DFT results

Al8Si15As9 (space group P-4m2); r2SCAN meta-GGA; K_0 83 GPa
HfTi2Cu (space group P4/mmm); r2SCAN meta-GGA; K_0 106 GPa
KBaPb2Hf2TiTaS12 (space group P1); r2SCAN meta-GGA; K_0 72 GPa
Hg3TeO6 (space group Ia-3d); r²SCAN+rVV10; K_0 87 GPa
MoSi2N4 (space group P63/mmc); r2SCAN meta-GGA; K_0 109 GPa
Mg12HfV4O18 (space group P2/m); r²SCAN+U; K_0 162 GPa
Be3GeP2Te2 (space group P-4m2); r²SCAN+rVV10; K_0 76 GPa
SiC (space group P6_3); r2SCAN meta-GGA; K_0 222 GPa [lab value: SiC (3C, F-43m): bulk modulus = 227 GPa (Raman)]